Simulation summary

We ran RPBE ΔSCF on r2SCAN+rVV10 geometries on a surface Ta atom (bonded to 5 N, and to Br of the adsorbate; 0.5 Å below the adsorbate-free surface's top heavy atom) beside reacted HBr (split into Br (on Ta) and H (on Ta)) on TaN(100) (cubic, clean, distorted) (coverage = 0.65/nm2) (remark: its lab check passed, but had no case like this; the thin slab distorts; the surface is metastable, as it has a lower form; the slab is probably too thin, so it may be 0.4 eV off; its calibration, in a metal, may not carry over; other products may be lower) and found that its Ta 4f7/2 core-electron binding energy (CEBE) from E$_F$ on a scale anchored to one measured line is 23.83 eV.